Computed values

ordered AlP₀.₅As₀.₅ in Pmn2₁
functional: DFT (r2SCAN)
formation energy from the elements: -0.69 eV per atom

Li₃Ga in Fm-3m
functional: r2SCAN-L
formation energy from the elements: -0.24 eV per atom

Nb₇Cr in Cmmm
functional: hybrid DFT (HSE06)
formation energy from the elements: 0.18 eV per atom

Ge2BiSbSe6 in R3
functional: MACE-MPA-0+D3(BJ) (machine-learned potential)
formation energy from the elements: -0.31 eV per atom

Li₂MgSnSe₄ in I-4
functional: SevenNet-l3i5 (machine-learned potential)
formation energy from the elements: -0.95 eV per atom

Pd₉CdIn₂ in P-3m1
functional: MS-B86bl
formation energy from the elements: -0.37 eV per atom

V₂Se₅ in P2₁/m
functional: DFT (r2SCAN)
remark: doubtful: it includes the strain energy of another functional's geometry
formation energy from the elements: -0.51 eV per atom

NiCuAl2 in R3m
functional: hybrid DFT (HSE06)
formation energy from the elements: -0.31 eV per atom

V₂IrC in R3m
functional: DFT-LDA
remark: doubtful: it includes the strain energy of another functional's geometry
formation energy from the elements: -0.56 eV per atom

Sr₂CaMg₃ in P4/mmm
functional: BLYP
formation energy from the elements: -0.14 eV per atom

A15 Ti3Hg in Pm-3n
functional: SevenNet-0 (machine-learned potential)
formation energy from the elements: -0.11 eV per atom

BaAuZn₃ in I4mm
functional: optB86b-vdW
formation energy from the elements: -0.38 eV per atom

ordered SrLiSi₀.₅Ge₀.₅ in P4mm
functional: optPBE-vdW
formation energy from the elements: -0.41 eV per atom

PdMn₇ in Fm-3m
functional: DFT-LDA
remark: doubtful
formation energy from the elements: 0.10 eV per atom

VZr₂Se₆ in P-31m
functional: DFT (r2SCAN)
remark: doubtful: it includes the strain energy of another functional's geometry
formation energy from the elements: -1.28 eV per atom

ordered MgSi₀.₅Ge₀.₅As₂ in I-4
functional: DFT-LDA
formation energy from the elements: -0.28 eV per atom